Simulation summary

| formula | case | functional | remark | result |
|---|---|---|---|---|
| α-quartz SiO2(0001) slab terminated with 9.7 fluorine atoms per nm² | etch step (*O)SiF3 + *Si-F → *O-*Si + SiF4(g) (SiF4 leaving, with a neighbour's F; once the site has reacted with 1 HF), computational cell spanning 1.44 nm² in the surface plane | HSE06-D3(BJ)//r²SCAN+rVV10 with a ωB97M-V cluster correction | not checked against measurements | energy of reaction to the adsorbed products, before desorption 2.30 eV |
| reaction Ta((CH3)3CN)(HN(CH3)2)(N(CH3)2)2(NH2)* → Ta((CH3)3CN)(N(CH3)2)2(NH2)* + HN(CH3)2* on N-terminated ε-TaN(10-11) | - | r²SCAN+rVV10//rev-vdW-DF2 | this method puts whole depositions too far uphill | reaction energy with each species adsorbed separately -2.27 eV |